{"formula": "one hydrogen atom at an oxygen vacancy site in a-InGaZnO4 (cooling rate of 3 K/ps)", "case": "H attached to Zn (1.57 Å) and a second Zn (1.80 Å), 2.19 Å from the closest O, charge state q = 0", "xc": "DFT-r2SCAN", "remark": "a learned potential made the glass", "H Bader charge [e]": -0.43}